tetragonal Y2Ni4GeP3 (No. 99); r²SCAN; orbital-resolved DOS at E_F for Y 4d (eV⁻¹ per Y atom): 0.37; orbital-resolved DOS at E_F for Ni 3d (eV⁻¹ per Ni atom): 0.42; orbital-resolved DOS at E_F for Ge 4s (eV⁻¹ per Ge atom): 0.027; orbital-resolved DOS at E_F for Ge 4p (eV⁻¹ per Ge atom): 0.26; orbital-resolved DOS at E_F for P 3p (eV⁻¹ per P atom): 0.18
orthorhombic Ca2Ta2O7 (No. 63); r²SCAN; single-crystal elastic constant C44: 40.7 GPa; single-crystal elastic constant C55: 88.1 GPa; single-crystal elastic constant C66: 73.2 GPa
cubic HfRuAl3 (No. 221); r²SCAN; G: 73.8 GPa; elastic modulus: 190 GPa; Poisson's ratio σ: 0.29; mass density: 7.45 g/cc; bulk modulus: 151 GPa; universal elastic anisotropy index: 0.64
tetragonal MnCo2CuN (No. 123); r²SCAN; free-carrier plasma frequency: 4.11 eV; Fermi-surface rms average of v_F: 3.44 ×10⁵ m/s; ρ_0 × λ: 10.9 ×10⁻¹⁶ Ω m²; smallest principal plasma frequency: 3.05 eV; highest plasma frequency ω_p in any direction: 5.65 eV; ρλ product along the best axis: 5.49 ×10⁻¹⁶ Ω m²
orthorhombic V2MoCr3 (No. 65); r²SCAN; V 3d electron count per atom (filled states): 3.9; mean energy of the filled vanadium 3d states measured from the Fermi level: -1.56 eV; Mo 4d electron count per atom (filled states): 5.3; mean energy of the filled molybdenum 4d states measured from the Fermi level: -2.59 eV; Cr 3d electron count per atom (filled states): 5.2; mean energy of the filled chromium 3d states measured from the Fermi level: -1.71 eV
orthorhombic Ba4OS3 (No. 25); r²SCAN+rVV10; mass density: 4.55 g/cc
tetragonal MgIr2O6 (No. 136); r²SCAN; single-crystal elastic constant C11: 273 GPa; single-crystal elastic constant C12: 205 GPa; single-crystal elastic constant C13: 164 GPa; single-crystal elastic constant C33: 452 GPa; single-crystal elastic constant C44: 109 GPa; single-crystal elastic constant C66: 207 GPa
CsH2TeCl8 (P-1); r²SCAN+rVV10; enthalpy of formation: -0.97 eV atom⁻¹
Sc2HfCo3 (P-3m1); r²SCAN; free-carrier plasma frequency: 4.41 eV; Fermi-surface rms average of v_F: 5.69 ×10⁵ m/s; ρ_0 × λ: 14.8 ×10⁻¹⁶ Ω m²; smallest principal plasma frequency: 4.23 eV; highest plasma frequency ω_p in any direction: 4.50 eV; ρλ product along the best axis: 14.2 ×10⁻¹⁶ Ω m²
trigonal Ca6N3H2Br (No. 164); r²SCAN; average Bader charge of Ca: 1.42 e; average Bader charge of N: -2.02 e; average Bader charge of H: -0.81 e; average Bader charge of Br: -0.84 e
Na2LaYS4 (P2/m); r²SCAN; effective electron mass at 8° to the c direction: 0.56 m₀; electron effective mass along [010]: 0.66 m₀; conduction-band effective mass 8° off the bc-plane normal: 0.85 m₀
orthorhombic La5Zn2O2 (No. 46); r²SCAN+rVV10; electric field gradient (EFG) V_zz at zinc nuclei: 3.02 ×10²¹ V/m²; asymmetry parameter of the electric field gradient at Zn: 0.49; absolute value of eQV_zz/h at the zinc nucleus: 8.90 MHz; highest zero-field quadrupole resonance frequency of the Zn nuclei: 2.56 MHz
trigonal Rb3LiSc2Cl9 (No. 164); HSE; maximum absolute local magnetic moment on Sc (atomic-sphere integration): 0.33 Bohr magnetons
orthorhombic Y3AlS6 (No. 36); r²SCAN shifted to the HSE06 gap; photon energy at which the direct absorption coefficient reaches 1 μm⁻¹: 3.42 eV; theoretical optical absorption onset relative to E_g: 0.20 eV; photon energy at which the direct absorption coefficient reaches 10 μm⁻¹: 3.78 eV; optical absorption coefficient for vertical transitions at a wavelength of 589 nm: 0.00 per μm; ideal solar conversion efficiency of a 0.5 micron thick PV cell without phonon-assisted absorption: 1.8 %
Bi4Ti3O12 (Aea2); r²SCAN; conduction-band effective mass along c: 1.0 m₀; m_e* along a: 1.3 m₀
tetragonal TaFe4Ni15 (No. 123); r²SCAN; enthalpy of formation: -0.16 eV atom⁻¹
tetragonal Rh6IrPd (No. 123); r²SCAN; interband imaginary permittivity ε″ at 3 eV: 16; interband imaginary permittivity ε″ at 5 eV: 4.1
trigonal BiCoRuO6 (No. 149); r²SCAN+U; product of resistivity and electron mean free path along the least favourable axis: 56.8 ×10⁻¹⁶ Ω m²; spin polarisation of the current: 43 %
monoclinic HfPN3 (No. 15); r²SCAN shifted to the HSE06 gap; refractive index n (λ → ∞): 2.40; high-frequency relative permittivity: 5.76; refractive index at 589 nm: 2.48; birefringence Δn at long wavelengths: 0.132; 589 nm birefringence: 0.149; Abbe no.: 26
monoclinic Na2La2PtO6 (No. 5); r²SCAN; average Bader charge of Na: 0.87 e; average Bader charge of La: 2.11 e; average Bader charge of Pt: 1.46 e; average Bader charge of O: -1.24 e
monoclinic NdSmO2(O2) (No. 8); r²SCAN shifted to the HSE06 gap; refractive index n (λ → ∞): 1.95; high-frequency relative permittivity: 3.82; refractive index at 589 nm: 1.98; birefringence Δn at long wavelengths: 0.109; 589 nm birefringence: 0.117; Abbe no.: 44
triclinic Sr2ZrWO6 (No. 2); r²SCAN+U; pressure coefficient of the band gap dE_g/dP: -2.3 meV/GPa; theoretical band gap volume deformation potential: 0.38 eV; theoretical slope of the minimum direct gap vs. ln(V/V_0): -0.46 eV; d(log moment)/d(log volume): 0.28; bulk modulus: 165 GPa
tetragonal La3ScZn4 (No. 123); r²SCAN; dip position in the reflection spectrum: 550 nm; reflectance at the dip: 58 %
tetragonal MgNb2Ni9 (No. 123); r²SCAN; average Bader charge of Mg: 1.59 e; average Bader charge of Nb: 1.27 e; average Bader charge of Ni: -0.46 e
tetragonal LaAuOSe (No. 100); r²SCAN; mass density: 8.88 g/cc
tetragonal Fe2CoNiN (No. 123); r²SCAN; interband imaginary permittivity ε″ at 3 eV: 13; interband imaginary permittivity ε″ at 5 eV: 9.1
Fr4K2BiSb (P-6m2); r²SCAN+rVV10; K 3p electron count per atom (filled states): 6.0; DOS-weighted average of E − E_VBM over occupied K 3p states: -15.02 eV; Bi 6s electron count per atom (filled states): 1.9; DOS-weighted average of E − E_VBM over occupied Bi 6s states: -9.03 eV; Bi 6p electron count per atom (filled states): 4.7; DOS-weighted average of E − E_VBM over occupied Bi 6p states: -0.36 eV
orthorhombic La4GeAsN (No. 63); r²SCAN+rVV10; orbital-resolved DOS at E_F for La 5d (eV⁻¹ per La atom): 0.73; orbital-resolved DOS at E_F for La 4f (eV⁻¹ per La atom): 0.084; orbital-resolved DOS at E_F for Ge 4s (eV⁻¹ per Ge atom): 0.006; orbital-resolved DOS at E_F for Ge 4p (eV⁻¹ per Ge atom): 0.15; orbital-resolved DOS at E_F for As 4s (eV⁻¹ per As atom): 0.006; orbital-resolved DOS at E_F for As 4p (eV⁻¹ per As atom): 0.086
rhombohedral Na3Tl3SnO8 (No. 166); r²SCAN; energy offset between the first and second valence bands: 0.00 eV
trigonal BaCaAu2Al2 (No. 164); r²SCAN; visible light transmittance of a 10 nm film: 33 %; spectral width of the indefinite-permittivity range: 0.08 eV; avg. Im ε_inter for λ from 800 to 2500 nm: 22
tetragonal CaCoRuB2 (No. 119); r²SCAN; interband imaginary permittivity ε″ at 3 eV: 8.2; interband imaginary permittivity ε″ at 5 eV: 6.3
triclinic CuZnW2O8 (No. 1); r²SCAN shifted to the HSE06 gap; photon energy at which the direct absorption coefficient reaches 1 μm⁻¹: 3.72 eV; theoretical optical absorption onset relative to E_g: 0.12 eV; photon energy at which the direct absorption coefficient reaches 10 μm⁻¹: 3.81 eV; optical absorption coefficient for vertical transitions at a wavelength of 589 nm: 0.00 per μm; ideal solar conversion efficiency of a 0.5 micron thick PV cell without phonon-assisted absorption: 0.4 %